- Zr8OsW15O64 (space group R3): r²SCAN calculated band gap 1.27 eV
- NaLi2Tl3Cu2In2S10 (space group C2): HSE06 calculated band gap 1.13 eV
- stibioclaudetite (SbAsO3): HSE06 calculated band gap 4.50 eV
- CsCuF4 (space group Cmc21): HSE06 calculated band gap 4.05 eV
- BiTh3N3 (space group C2/m): HSE06 calculated band gap 0.97 eV
- BiCuS (space group P1): HSE06 with spin-orbit coupling calculated band gap 0.00 eV
- La2IrTa3O12 (space group P21): G0W0 with spin-orbit coupling calculated band gap 3.02 eV
- BaZn2B3As2N3 (space group P321): HSE06 calculated band gap 1.34 eV